compound & system & theory & remark & result \\
\hline
amorphous InGaZnO4 of low density (5.24 g/cm³) & O atom (bonded to 1 In, 1 Ga and 1 Zn; 3.08 Å from the defect) at an O vacancy holding one H (charge +1; as H on metal; the missing O was bonded to 1 In, 1 Ga and 1 Zn; nearest metals Zn at 1.9 Å, In at 2.2 Å, Zn at 2.7 Å, Ga at 2.9 Å and In at 3.2 Å) & r2SCAN & such values missed their lab check; a learned potential made the glass & quadrupole coupling C_Q of ¹⁷O 5.06 MHz; field-gradient asymmetry η 0.51 \\
amorphous Ga-Zn oxide (Ga:Zn = 1:2) & O atom (bonded to 2 Ga and 1 Zn; to 2 Ga and 2 Zn without the defect; 3.69 Å from the defect) at an O vacancy holding one H (charge +1; as H on metal; the missing O was bonded to 2 Ga and 1 Zn; nearest metals Ga at 1.8 Å, Zn at 1.9 Å, Zn at 2.5 Å, Ga at 3.2 Å and Zn at 3.6 Å) & LAK on r2SCAN geometries & such values missed their lab check; a learned potential made the glass; includes a lasting rearrangement of the glass & quadrupole coupling C_Q of ¹⁷O 2.93 MHz \\